Computed values

Crystal, Symmetry, Case, Theory, Result
hexagonal InS, "P63/mmc, #194", -, r2SCAN+rVV10, average on-site force constant of In 141 N/m; average on-site force constant of S 126 N/m
Ga2AlVO6, C2/c, at 600 K, r2SCAN+U, third- to second-order force ratio F3/F2 in percent at classical thermal displacements 20; four-phonon share of heat-carrying phonon scattering in per cent 5; percentage of κ_lat carried by phonon coherences 6
cubic LiAlSi, "F-43m, #216", -, HSE06 + spin-orbit coupling, "S (undoped, 300 K) 30 uV/K; S (undoped, 600 K) 39 uV/K; S (undoped, 900 K) 39 uV/K"
tetragonal ordered Mg0.75Zn0.25O, "P4/mmm, #123", -, r2SCAN, (s11 + s12) at T = 0 K 3.30 1/TPa; s13(0 K) -1.29 1/TPa; s33(0 K) 4.55 1/TPa